First-principles data

At the r²SCAN+rVV10 level, STl₂ in P3̄m1, no. 164 shows a magnetic moment of 0.00 Bohr magnetons per atom.